Simulation summary

Q: What does DFT (r2SCAN) give for a nanosheet of InNbO3?
A: The electron affinity χ is 3.18 eV.

Task: estimate the optB86b-vdW result for a nanosheet of BaSeS (Cmcm, #63) (2-layer stack).
Answer: electron affinity χ 3.51 eV

Task: estimate the DFT (r2SCAN) result for a nanosheet of Zr4S7Se.
Answer: electron affinity χ 5.25 eV

Q: What does DFT (r2SCAN) give for the (111) surface plane of ceria (cerium dioxide) (Fm-3m, #225) (15.6 Å slab)?
A: The electron affinity χ is 4.42 eV.
Measurements on CeO2 (Fm-3m) find an electron affinity of 4 eV (from conduction band minimum versus vacuum).

Task: estimate the SCAN result for B2NP(110) (Pmc21, #26) (7.5 Å slab).
Answer: electron affinity χ 4.03 eV

Q: What does r2SCAN+D3(BJ)-ATM give for a nanosheet of PdSe6I2 (P-1, #2) (layer number N = 1)?
A: The electron affinity χ is 4.51 eV.

Q: What does HSE03 give for a nanosheet of InSbSe (Cm, #8) (layer number N = 1) (remark: doubtful)?
A: The electron affinity χ is 3.66 eV.

Q: What does mTASK give for SrAuP(11-20) (P63/mmc, #194) (8.6 Å slab)?
A: The electron affinity χ is 1.92 eV.

Q: What does HISS give for a nanosheet of CoTeMoO6?
A: The electron affinity χ is 4.51 eV.

Task: estimate the DFT-PBEsol result for double perovskite Ba2CaTeO6(110) (11.8 Å slab).
Answer: electron affinity χ 2.85 eV

Q: What does r2SCAN+SOC give for HgZn2S2Te(100) (Imm2, #44) (8.0 Å slab)?
A: The electron affinity χ is 3.84 eV.

Q: What does r2SCAN+D3(BJ) give for a sheet of Li2PdBr6 (P-31m) (1 layer)?
A: The electron affinity χ is 5.90 eV.

Task: estimate the HSEsol result for a nanosheet of InSbSeTe2 (R-3m, #166) (2-layer stack).
Answer: electron affinity χ 4.22 eV

Q: What does DFT (LDA) give for a nanosheet of ZrTeS4 (P2/m, #10) (layer number N = 1)?
A: The electron affinity χ is 5.01 eV.

Q: What does DFT (LDA) give for Ga2BAs2Sb(100) (Imm2, #44) (5.8 Å slab)?
A: The electron affinity χ is 5.05 eV.

Task: estimate the optB88-vdW result for TlPS3(110) (Immm, #71) (15.4 Å slab).
Answer: electron affinity χ 4.01 eV

Q: What does r2SCAN+rVV10 give for the (001) surface of Sn2Se3 (Pnma) (7.1 Å film)?
A: The electron affinity χ is 4.72 eV.

Task: estimate the DFT (r2SCAN) result for α-HGaO2(010) (Pnma, #62) (5.9 Å slab).
Answer: electron affinity χ 4.03 eV

Task: estimate the rVV10 result for a nanosheet of cadmium(II) iodide (P-3m1, #164) (4-layer stack).
Answer: electron affinity χ 4.30 eV

Task: estimate the hybrid DFT (HSE06) result for the (100) surface of Ga2MnWO8 (Cmmm) (9.5 Å film).
Answer: electron affinity χ 6.75 eV

Task: estimate the rev-vdW-DF2 result for CdHfF6(001) (Fm-3m, #225) (4.2 Å slab).
Answer: electron affinity χ 5.25 eV

Task: estimate the DFT (r2SCAN) result for the (110) surface of CsKAgSb (Ama2) (12.8 Å film).
Answer: electron affinity χ 2.64 eV

Task: estimate the DFT-PBEsol result for InTeS(001) (P21/c, #14) (13.2 Å slab).
Answer: electron affinity χ 4.86 eV

Q: What does DFT-PBEsol give for NaLuO2(11-20) (R-3m, #166) (9.9 Å slab)?
A: The electron affinity χ is 1.78 eV.